Computed values

Task: estimate the r2SCAN+rVV10 result for InGa2Se2S in No. 8.
Answer: electron band mass 0.14 m_e

Task: estimate the DFT (LDA) result for In2Ga2AlP5 in No. 160.
Answer: electron band mass 0.08 m_e